Within r2SCAN+rVV10, (111)-oriented polar orthorhombic HfO₂ (space group Pca2_1) between short-circuited (0001)-oriented ruthenium electrodes (6 cation planes thick, hcp Ru strained to fit the film, abrupt single-domain model, polarization counted from cubic fluorite, with 1/2 O removed for each outermost cation at its top interface, polarized toward the top interface) (remark: not checked against measurements; includes any change in the interface's reconstruction) is found to have an uncorrected oxygen removal energy at the stoichiometric interface with respect to O₂ at 0 K of 3.90 eV per O removed.

Within PBEsol with a finer k-mesh on r2SCAN+rVV10 geometries, a shorted capacitor of polar (Pca21) Hf0.5Zr0.5O2 (001) between Si-ended CoSi2(001) electrodes (8 cation planes thick, ordered alloy, fluorite-type CoSi2 strained to fit the film, abrupt single-domain model, polarization counted from cubic fluorite, with 1/2 O removed for each outermost cation at its top interface, polarized toward the top interface) (remark: not checked against measurements; the electrode is strained by up to 5.1%; includes any change in the interface's reconstruction) is found to have an uncorrected oxygen removal energy at the stoichiometric interface with respect to O₂ at 0 K of 4.48 eV per O removed.

Within PBEsol with a finer k-mesh on r2SCAN+rVV10 geometries, a shorted capacitor of polar (Pca21) Hf0.5Zr0.5O2 (111) between Ir(111) electrodes (6 cation planes thick, ordered alloy, fcc Ir strained to fit the film, abrupt single-domain model, polarization counted from cubic fluorite, with 1/2 O removed for each outermost cation at its top interface, polarized away from the top interface) (remark: not checked against measurements; includes any change in the interface's reconstruction) is found to have an uncorrected oxygen removal energy at the stoichiometric interface with respect to O₂ at 0 K of 2.89 eV per O removed.